Calculated properties

GaAlSb2 (space group C222), Te substituting for Sb, 16.7% Te by r2SCAN+SOC → mean density of states in a window of roughly ±0.4 eV centred on E_F 0.339 states/eV per atom